Calculated properties

r2SCAN+SOC run on SrCd2Sb2 (P-3m1), holes (remark: The undoped crystal's own electrons and holes change the coefficient by 10 μV/K or more up to 10¹⁸ per cm³ at 300 K, up to 10¹⁹ at 600 K and up to 10¹⁹ at 900 K, and the second set's often at heavier doping and lower temperature too. Those values, of which some even have their sign reversed, hang on the gap, and on giving electrons and holes the same relaxation time. r2SCAN usually makes a gap too narrow. HSE06 gives these bands a gap of 0.40 eV) finished: thermopower at 600 K for a doping level of 1e+18 cm⁻³ = -70 μV K⁻¹, thermopower at 600 K for a doping level of 1e+19 cm⁻³ = 202 μV K⁻¹, thermopower at 600 K for a doping level of 1e+20 cm⁻³ = 135 μV K⁻¹
r2SCAN+rVV10 run on BBa3PS7 (Pnma) finished: one-dimensional rms displacement of Ba atoms at 298 K = 0.116 Å, one-dimensional rms displacement of B atoms at 298 K = 0.108 Å, one-dimensional rms displacement of P atoms at 298 K = 0.100 Å, one-dimensional rms displacement of S atoms at 298 K = 0.124 Å
r2SCAN+rVV10 run on Ga2Se3TeZn (P1), T/K = 600 finished: phononic part of the thermal conductivity for heat flow along the crystallographic a axis = 3.3 W m⁻¹ K⁻¹, b-direction phonon thermal conductivity kph = 3.2 W m⁻¹ K⁻¹, κ_lat (c axis) = 4.0 W m⁻¹ K⁻¹
r2SCAN+SOC run on In2AlAs3 (I-4m2), holes (remark: The undoped crystal's own electrons and holes change the coefficient by 10 μV/K or more up to 10¹⁸ per cm³ at 900 K, and the second set's often at heavier doping and lower temperature too. Those values hang on the gap, and on giving electrons and holes the same relaxation time. r2SCAN usually makes a gap too narrow. HSE06 gives these bands a gap of 1.03 eV) finished: thermopower at 300 K for a doping level of 1e+18 cm⁻³ = 389 μV K⁻¹, thermopower at 300 K for a doping level of 1e+19 cm⁻³ = 227 μV K⁻¹, thermopower at 300 K for a doping level of 1e+20 cm⁻³ = 111 μV K⁻¹, thermopower at 300 K for a doping level of 1e+21 cm⁻³ = 44 μV K⁻¹